{"compound": "Ba6PtAu2S", "space_group": "R3", "method": "DFT-HSE06", "calculated energy band gap [eV]": 0.00}
{"compound": "Hf₅B₆", "space_group": "Cmmm", "method": "DFT-r2SCAN", "remark": "metallic, and in good metals electrons carry most of the heat", "carrier thermal conductivity at room temperature according to the Wiedemann–Franz law [W/m-K]": 37, "Pugh's ratio B/G": 1.11, "P-wave velocity VP [km s⁻¹]": 6.28, "transverse sound velocity [km s⁻¹]": 4.01, "average sound velocity [km s⁻¹]": 4.41, "T_Debye [K]": 572, "lower limit of lattice thermal conductivity [W/m-K]": 1.5}
{"compound": "CsNiIrBr6", "space_group": "P312", "method": "r2SCAN+U+rVV10", "average Bader charge of Cs [e]": 0.87, "average Bader charge of Ni [e]": 1.01, "average Bader charge of Ir [e]": 0.71, "average Bader charge of Br [e]": -0.43}
{"compound": "BaSr₄Pd", "space_group": "C2/c", "method": "DFT-r2SCAN", "modulus of the palladium nuclear quadrupole coupling e²Qq/h [MHz]": 24.2, "highest Pd NQR frequency [MHz]": 6.83}
{"compound": "Ba2AlPaO6", "space_group": "Fm-3m", "method": "DFT-r2SCAN", "protactinium 5f occupation number per atom": 1.6, "VBM-referenced center of mass of the occupied Pa 5f partial DOS [eV]": -1.64, "oxygen 2p occupation number per atom": 5.0, "VBM-referenced center of mass of the occupied O 2p partial DOS [eV]": -1.78}
{"compound": "type III KGdP₄O₁₂", "method": "DFT-r2SCAN", "Pugh's ratio B/G": 1.38, "P-wave velocity VP [km s⁻¹]": 5.43, "transverse sound velocity [km s⁻¹]": 3.30, "average sound velocity [km s⁻¹]": 3.64, "T_Debye [K]": 457, "lower limit of lattice thermal conductivity [W/m-K]": 1.2}
{"compound": "Sr2Cu5Zn5", "space_group": "Pmmm", "method": "DFT-r2SCAN", "copper 3d occupation number per atom": 9.8, "occupied Cu 3d band centre relative to EF [eV]": -3.13, "zinc 3d occupation number per atom": 10, "occupied Zn 3d band centre relative to EF [eV]": -7.52}
{"compound": "Cu₃Ag", "space_group": "Pmma", "method": "DFT-r2SCAN", "ħω_p (intraband, unscreened) [eV]": 8.66, "minimum unscreened plasma energy over polarizations [eV]": 8.37, "−ε′/ε″ (633 nm)": 1.7, "solar energy absorption of an opaque layer [%]": 18, "luminous transmittance of a 10 nm thick film [%]": 44, "hyperbolic bandwidth [eV]": 0.00}